Computed values

According to HSE, a nanosheet of Sn3HfS6Se2 (remark: doubtful: it includes the strain energy of another functional's geometry) has a mixing energy relative to isostructural Sn2S3Se and Hf2S3Se sheets of 40.67 meV atom⁻¹.